{"compound": "In3GaAlSb5", "space_group": "R3m", "method": "r²SCAN", "volume [A^3/atom]": 32.7}
{"compound": "ordered ZnS0.6Te0.4", "space_group": "C2", "system": "+1.5% [010] uniaxial strain", "method": "Stillinger-Weber (force field)", "volume [A^3/atom]": 23.4}